Simulation summary

* diffusion of the interstitial N along the Σ9 (221)[1-10] symmetric tilt grain boundary in CsCl-type RuAl: GGA-PBEsol (remark: not checked against measurements) ΔE_seg (reference: same defect in bulk RuAl, negative = segregation favored) -0.68 eV